compound; symmetry; system; functional; remark; result; experiment
Ca2 Ge4 Ir3 Ni1; C222; germanium-site tin (site 1 of 3), 1 out of 12; hybrid DFT (HSE06); -; substitutional energy 0.55 eV; -
Ge2 Rh1 Y1 Zn1; I-4m2; (100) slab, 6.0 Å thin film; DFT (r2SCAN); -; surface energy per unit area 1.46 J/m²; -
2H-VSe2; P63/mmc; neutral hydrogen interstitial, 24-atom supercell, V-rich conditions; DFT (r2SCAN); doubtful: it includes the strain energy of another functional's geometry; defect formation energy 0.13 eV; -
Ca2 In3 Rh1; R-3m; neutral calcium-on-rhodium antisite, simulation box of 24 atoms; DFT (PBEsol); -; mean density of states in a window of roughly ±0.4 eV centred on EF 0.519 states/eV per atom; -
LaPdZn; P31m; Hf substituting for La, 1 in 9; DFT (r2SCAN); -; "unit-cell parameter a 7.429 Å; c 3.999 Å; average distance from the dopant site to its 11 nearest neighbors 3.031 Å; relative change in volume per atom -2.510 %"; -
Al1 P1 S1 Zn1; R3m; -; DFT (PBEsol); -; calculated minimum vertical band gap 1.968 eV; -
Ag5 Au1 In2; Pbam; neutral gold vacancy defect, 32-site supercell, all Δμ = 0 relative to the elemental phases; hybrid DFT (HSE06); doubtful: it includes the strain energy of another functional's geometry; defect formation energy 0.80 eV; -
ScHfZn2; Fm-3m; -; DFT (PBEsol); -; min. optical phonon freq. at Γ (imag. as negative) 143.4 cm^-1; -
SnGeS2Se2; Cm; sheet, 2 layers; HSE06+D3; doubtful; CBM depth below vacuum 5.16 eV; -
C2 N1 Ta1 Ti2; P-3m1; neutral carbon vacancy defect, simulation box of 24 atoms; DFT (PBEsol); -; mean density of states in a window of roughly ±0.4 eV centred on EF 0.351 states/eV per atom; -
Ag3 Au8; -; (100) film, approximately 13 Å thick, {510} in cubic notation, with platinum replacing the outermost gold; WC; -; WF 4.95 eV; -
Gd1 Si1; Pnma; (010) slab, 7.7 Å thin film; SevenNet-l3i5 (machine-learned potential); -; surface energy per unit area 0.98 J/m²; -
C1 Co1 Gd1; P42/mmc; gadolinium-site yttrium, 25% Y substitution; r2SCAN+SOC; -; "mean density of states in a window of roughly ±0.4 eV centred on EF 0.487 states/eV per atom; total spin magnetic moment of the cell 24.36 Bohr magnetons; maximum spin magnetic moment on a single atom 6.725 Bohr magnetons; largest magnitude of the atomic orbital moment μL 0.027 Bohr magnetons"; -
Ga4 Mg1 Sr1; -; (10-10) film, roughly 12 angstroms thick, using the ordered phase's crystallographic axes, outermost gallium atoms replaced by lead; DFT (PBEsol); -; "⟨dNN⟩ 2.849 Å; thickness excluding van der Waals radii 10.90 Å; dNN between a substituted site and the rest of the film 2.859 Å"; -
Ag1 Au1 Cl4 Cs2 F2; Fmmm; -; DFT (PBEsol); doubtful: the cell and its end members may not have kept one structure; ΔH_mix relative to Cs2AgAuF6 (I4/mmm) and Cs2AgAuCl6 (I4/mmm) 25.04 meV per atom; -
Fe1 Li1 O6 Pb1 Sn1; R3; -; SevenNet-0 (machine-learned potential); -; bulk modulus K 93 GPa; -
Au1 Ni1 Pt1 Zn3 Zr3; P3; zirconium-site hafnium, 1 out of 9; SCAN+rVV10; -; mean density of states in a window of roughly ±0.4 eV centred on EF 0.543 states/eV per atom; -
Al1 Mn1 Si1; Pnma; (010) slab, 7.6 Å thin film; DFT (r2SCAN); doubtful: it includes the strain energy of another functional's geometry; surface energy per unit area 2.12 J/m²; -
Cl6 Cs2 Cu1 Mn1; I4/mmm; (100) slab, 10.8 Å thin film; DFT (PBEsol); -; CBM depth below vacuum 5.24 eV; -
pyrochlore In2Ge2O7; -; germanium-site gold, 1 out of 8; DFT (r2SCAN); -; "total spin magnetic moment of the cell 1 Bohr magnetons; maximum spin magnetic moment on a single atom 0.354 Bohr magnetons"; -
CdZn7SeTe7; P1; -; hybrid DFT (HSE06); -; "calculated largest spacing between adjacent energy levels near the Fermi level 1.845 eV; calculated energy of the lowest unoccupied state relative to the highest occupied state 1.845 eV"; -
As2 Cd3 Cs1 P1 Zn1; Fmmm; -; DFT (PBEsol); -; E_f -0.21 eV/atom; -
YScSb; P4/nmm; (100) surface, 4.3 Å film; r2SCAN+SOC; -; surface energy per unit area 1.21 J/m²; -
NaAg3Te4O14; C2/m; -; SevenNet-0 (machine-learned potential); -; "polycrystalline transverse sound velocity 2.822 km/s; Debye temperature from elastic constants 395.4 K"; -
B1 Mg2 N3 Zn1; P63/mmc; neutral boron vacancy defect, 42-site supercell, all Δμ = 0 relative to the elemental phases; DFT-LDA; doubtful: it includes the strain energy of another functional's geometry; defect formation energy 5.58 eV; -
Al1 Co1 Ga4; I4/mcm; aluminum-site tin, 1 out of 4; hybrid DFT (HSE06); -; substitutional energy 0.94 eV; -
Bi3 Sb1 Te6; P21/m; (010) slab, 4.3 Å thin film; DFT (PBEsol); -; CBM depth below vacuum 3.84 eV; -
La1 Pt2 Zn2; P4/mmm; neutral native zinc interstitial, 30-site supercell, all Δμ = 0 relative to the elemental phases; hybrid DFT (HSE06); doubtful: it includes the strain energy of another functional's geometry; defect formation energy 1.26 eV; -
Ag1 Al3 Co2; P4/mmm; neutral aluminum-on-cobalt antisite, 24-site supercell, all Δμ = 0 relative to the elemental phases; DFT-LDA; doubtful: it includes the strain energy of another functional's geometry; defect formation energy 1.83 eV; -
TlGaSe2; I4/mcm; -; hybrid DFT (HSE06); -; calculated energy gap 1.08 eV; TlGaSe2 (monoclinic, C2/c): band gap = 1.95 eV (indirect)
ordered Cs0.6Rb0.4I; C2/m; (100) slab, 7.6 Å thin film; DFT-LDA; -; CBM depth below vacuum 2.23 eV; -
Ir1 Mo4 Ru1 W2; Pmmm; -; hybrid DFT (HSE06); -; E_f 0.02 eV/atom; -